First-principles data

crystal	symmetry	system	theory	remark	result
BiSc4IrSb4I30	P1	Mg on Sc's site	r2SCAN+rVV10, against HSE06's band edges	-	acceptor ionisation energy (EA − EV) 0.58 eV; min(ET − EV, EC − ET) for the deepest defect level 0.58 eV; photon energy at the acceptor emission maximum 1.91 eV; classical capture barrier height in the configuration coordinate diagram 3.59 eV
BeAl2SbAsTe	P3m1	hydrogen interstitial (H(i))	a hydrogen-like model (on r2SCAN+rVV10's band mass)	a hydrogen-like estimate	acceptor ionisation energy (EA − EV) 0.06 eV; min(ET − EV, EC − ET) for the deepest defect level 0.06 eV
CuAlI4	I-4	Zn on Al's site	r2SCAN, against HSE06's band edges	-	acceptor ionisation energy (EA − EV) 1.13 eV; min(ET − EV, EC − ET) for the deepest defect level 1.13 eV
irarsite (IrAsS)	P213	P on S's site	a hydrogen-like model (on r2SCAN+rVV10's band mass)	a hydrogen-like estimate	acceptor ionisation energy (EA − EV) 0.03 eV; min(ET − EV, EC − ET) for the deepest defect level 0.03 eV
RbGaO2	I-42d	substitutional zinc impurity at the gallium site (Zn(Ga))	r2SCAN, against HSE06's band edges	-	acceptor ionisation energy (EA − EV) 1.91 eV; min(ET − EV, EC − ET) for the deepest defect level 1.91 eV
ZnIBr	Pmmn	substitutional lithium impurity at the zinc site (Li(Zn))	r2SCAN+rVV10, against HSE06's band edges	-	acceptor ionisation energy (EA − EV) 0.91 eV; min(ET − EV, EC − ET) for the deepest defect level 0.91 eV
rutile GeO2	P42/mnm	Mn on Ge's site	r2SCAN, against HSE06's band edges	-	acceptor ionisation energy (EA − EV) 3.20 eV; depth of the deepest manganese defect level 0.54 eV
potassium chloride	Cmcm	potassium vacancy (V(K))	r2SCAN, against HSE06's band edges	-	acceptor ionisation energy (EA − EV) 1.83 eV; min(ET − EV, EC − ET) for the deepest defect level 1.83 eV